Calculations on the reaction CH2CHCH2* → CH2CCH2* + H* on Ni-terminated δ-Ni2Si(100) (axes b < a < c) with rev-vdW-DF2 (remark: not checked against measurements) yield a Δ<sub>r</sub>E for separately adsorbed species of 0.74 eV.
With HSE06-D3(BJ)//r2SCAN+rVV10, we obtain for the reaction AsH2* → AsH* + H* (decomposition of an adsorbed fragment; the group's H moves to a surface As atom that is three or more bonds from its site, and its As atom bonds to a surface Ga atom that is two bonds from its site) at a threefold atom at the trench's edge and the dimer atom that it bears (Ga-AsH2 and As-H) on otherwise clean GaAs(001)-β2(2×4) (2.55 nm² cell) (remark: not checked against measurements) a reaction energy (ΔE<sub>rxn</sub>) of 0.52 eV.
Calculations on the surface reaction CF<sub>2</sub>_ads → CF_ads + F_ads on single-crystal Cu(111) with optB88-vdW//rev-vdW-DF2 (remark: not checked against measurements) yield a Δ<sub>r</sub>E for separately adsorbed species of -0.33 eV.
Calculations on the reaction OctPO3H2 → C8H18O3P* + H* (by C-H scission; OctPO3H2 = octylphosphonic acid) on clean Mo(110) surface (cell footprint 1.54 nm²) with RPBE//r2SCAN+rVV10 (remark: not checked against measurements) yield a ΔE<sub>rxn</sub> (separated reactants → adsorbed products) of 0.04 eV.
With r2SCAN+rVV10, we obtain for the reaction Si-O + NH3 → Si-NH2 + H-O of one molecule with one Si-O bond in Si<sub>32</sub>C<sub>16</sub>O<sub>48</sub>H<sub>32</sub> model of organosilicate glass (SiCOH) in which one bridge in four is CH<sub>2</sub> (for cleavage of one 1.62 Å bond selected for a low transition-state energy, where the attacked Si has 4 O neighbors and the departing O has 2 Si neighbors, with an Si–O–Si angle of 162°) (remark: this method missed its lab check on reaction energies; the glass is a bond-switching model) an overall reaction energy from the free gas molecule and guest-free glass to the product (negative if downhill) of 0.15 eV.
With optB88-vdW//rev-vdW-DF2, we obtain for Al(CH<sub>3</sub>)<sub>2</sub>Br(ads) → Al(CH<sub>3</sub>)Br(ads) + CH<sub>3</sub>(ads) on γ-TiAl(110) with Al termination (remark: this method puts whole depositions too far uphill) a Δ<sub>r</sub>E for separately adsorbed species of -0.03 eV.
With optB88-vdW//rev-vdW-DF2, we obtain for dissociation of adsorbed SiH<sub>2</sub>Cl into adsorbed SiH<sub>2</sub> and an adsorbed Cl atom on Si-terminated PtSi(011) (axes b < a < c) (remark: not checked against measurements) a Δ<sub>r</sub>E for separately adsorbed species of -0.27 eV.
With r2SCAN+rVV10, we obtain for the reaction B2H6(g) → BH3* + BH3(g) (dissociative adsorption; one BH3 stays on the C atom) at the two atoms of one dimer (bare Si and bare C) on 2×1-reconstructed Si(001), otherwise H-terminated (cell cross-section 2.36 nm² parallel to the surface) (remark: not checked against measurements; other bonds change too) a reaction energy from separated reactants to separated products of -0.49 eV.
With rev-vdW-DF2, we obtain for the reaction Al(Me-amd)(CH3)2* → Al(CH3)2* + Me-amd* on Ru(10-11) (Me-amd: N,N'-dimethylacetamidinate) (remark: this method puts whole depositions too far uphill) a Δ<sub>r</sub>E for separately adsorbed species of -0.25 eV.
Calculations on the reaction CCHCHCCCHCC* → CCHCHCCCHC* + C* on Ir(211) with RPBE//rev-vdW-DF2 (remark: not checked against measurements) yield a Δ<sub>r</sub>E for separately adsorbed species of -0.05 eV.
Calculations on the reaction C5H13O2Si* + H2O → C5H14O3Si + H* at a full inhibitor layer of trimethoxy(propyl)silane (bound by Si(nPr)(OMe)3 → SiC5H13O2* + CH2O* + ½ H2; 2.0 per nm²) on clean W(110) surface (cell footprint 1.48 nm²) with rev-vdW-DF2//r2SCAN+rVV10 (remark: r2SCAN+rVV10 missed its lab check on layers' densities and losses; other bonds change too; the reference surface relaxed to a lower form) yield a ΔE<sub>rxn</sub> (separated reactants → adsorbed products) of -0.32 eV, a reaction energy from the separated reactants to the separated products of 0.16 eV and an energy of desorption of the volatile product of 0.48 eV.
Calculations on the reaction [C2H6N]* + Mo(PhEt)2 → [C2H6N]Mo(PhEt)* + PhEt (Mo(PhEt)2 = bis(ethylbenzene)molybdenum) at a full inhibitor layer of bis(dimethylamino)dimethylsilane (bound by SiMe2(NMe2)2 → SiC4H12N* + C2H6N*; 1.1 per nm²) on bare TiN(100) (1.78 nm² cell) with optB88-vdW//r2SCAN+rVV10 (remark: not checked against measurements; a structure isn't fully relaxed) yield a reaction energy from the separated reactants to the separated products of -0.59 eV.
With rev-vdW-DF2//r2SCAN+rVV10, we obtain for the etch step F2(g) → 2 F (together on its neighbour Si), with the surface's Ge-Si and Si-H parted (the first reaction of F2 near the Ge-Si dimer bond of (*Si)2(*SiH)GeH) on Si0.5Ge0.5(100)-(2×1), with one H on each dimer atom (at a site where one Ge atom starts bonded to H at 1.54, Si at 2.40, Si at 2.41, Si at 2.44 Å, 1.22 nm² cell) (remark: not checked against measurements; one random arrangement of the alloy; other bonds change too) an energy change from the separated reactants to the product of -7.15 eV.
With r2SCAN+rVV10//rev-vdW-DF2, we obtain for the elementary step cyclo[CH(SiH<sub>3</sub>)CHCHCHCH]* → cyclo[CH(SiH<sub>2</sub>)CHCHCHCH]* + H* over Si-terminated MoSi<sub>2</sub>(112) (tetragonal phase) (remark: not checked against measurements; the surface itself rearranges) a Δ<sub>r</sub>E for separately adsorbed species of -0.92 eV.
With rev-vdW-DF2, we obtain for the NiSi(010) surface step CH<sub>2</sub>OH(ad) → HCHO(ad) + H(ad) (Ni/Si-terminated, cell edges b < a < c) (remark: not checked against measurements) a Δ<sub>r</sub>E for separately adsorbed species of -0.81 eV.
Calculations on the reaction O-H* + SiH3(NiPr2) → O-SiH3* + HNiPr2 (SiH3(NiPr2) = (diisopropylamino)silane) on methylated a-SiO<sub>2</sub> (SiOCH model) with 2.8 Si-CH<sub>3</sub> and 1.4 OH per nm² (cell footprint 1.45 nm²) with r2SCAN+rVV10 (remark: not checked against measurements; one patch of a glass that a learned potential made; the slab may have a lower form) yield a ΔE<sub>rxn</sub> (separated reactants → adsorbed products) of -1.23 eV, a reaction energy from the separated reactants to the separated products of -0.83 eV and an energy of desorption of the volatile product of 0.40 eV.
With rev-vdW-DF2, we obtain for the reaction Al(N(CH3)2)2* + TaCl5* → Al(N(CH3)2)2Cl* + TaCl4* on Al-terminated Al3Ta(110) (remark: this method puts whole depositions too far uphill; the program warned about an electronic state) a Δ<sub>r</sub>E for separately adsorbed species of -1.60 eV.
With HSE06-D3(BJ)//r2SCAN+rVV10, we obtain for the etch step HBr(g) → Br (on 1 Al) + H (on 1 O) (HBr splitting its H-Br bond, starting over Al and O) on bare alpha-Al<sub>2</sub>O<sub>3</sub>(0001) (simulation cell with a 1.37 nm² cross-section parallel to the surface) (remark: not checked against measurements) an energy change from the separated reactants to the product of -2.23 eV and a reaction energy of the same dissociation from separated reactants to the lowest-energy product found (bonding may differ from the equation) of -2.31 eV.
Calculations on the reaction O-H* + HfCl4 → O-HfCl3* + HCl at a full inhibitor layer of 2,2,6,6-tetramethyl-3,5-heptanedione (enol) (bound by Hthd + OH* → C11H19O2* + H2O; 1.7 per nm²), less one molecule per cell, on amorphous HfO<sub>2</sub> film surface with an areal OH density of 6.7/nm² (cell footprint 1.19 nm²) with rev-vdW-DF2//r2SCAN+rVV10 (remark: not checked against measurements; one patch of a glass that a learned potential made) yield a reaction energy from the separated reactants to the separated products of -1.14 eV.
With RPBE//rev-vdW-DF2, we obtain for cleavage of the bond between Al and CH<sub>3</sub>CH(CH<sub>2</sub>)CH<sub>3</sub> in CpAl(CH<sub>3</sub>CH(CH<sub>2</sub>)CH<sub>3</sub>)2* yielding CpAl(CH<sub>3</sub>CH(CH<sub>2</sub>)CH<sub>3</sub>)* + CH<sub>3</sub>CH(CH<sub>2</sub>)CH<sub>3</sub>* on the Al/Ir-terminated IrAl(110) slab (remark: this method puts whole depositions too far uphill) a Δ<sub>r</sub>E for separately adsorbed species of -0.71 eV.
With optB88-vdW//rev-vdW-DF2, we obtain for the reaction Ni(iPr-amd)2* → Ni(CH3CH(CH2)NC(CH3)NCH(CH3)CH3)(iPr-amd)* + H* on Al/Ni-terminated NiAl(110) (iPr-amd: N,N'-diisopropylacetamidinate) (remark: this method puts whole depositions too far uphill) a Δ<sub>r</sub>E for separately adsorbed species of -0.71 eV.
With optB88-vdW//r2SCAN+rVV10, we obtain for the reaction Hacac → C5H7O2* + H* (by C-H scission; Hacac = acetylacetone (enol)) on non-crystalline RuO<sub>2</sub> skin on Ru(0001) carrying 3.8 OH groups per nm² (native oxide of ruthenium, modelled) (cell footprint 1.57 nm²) (remark: not checked against measurements; its electronic state is in doubt; one patch of a glass that a learned potential made) a ΔE<sub>rxn</sub> (separated reactants → adsorbed products) of -0.94 eV.
Calculations on the surface reaction SiH<sub>2</sub>Cl(ads) → SiH<sub>2</sub>(ads) + Cl(ads) on C49-TiSi<sub>2</sub>(021) with Si termination (lattice parameters a < c < b) with r2SCAN+rVV10//rev-vdW-DF2 (remark: not checked against measurements) yield a Δ<sub>r</sub>E for separately adsorbed species of -0.45 eV.
With RPBE//rev-vdW-DF2, we obtain for the reaction Al(EtCp)I2* → AlI2* + (EtCp)* on Al/Co-terminated CoAl(110) (remark: this method puts whole depositions too far uphill; a bond is so stretched that an adsorbate may be little more than its pieces) a Δ<sub>r</sub>E for separately adsorbed species of -0.23 eV.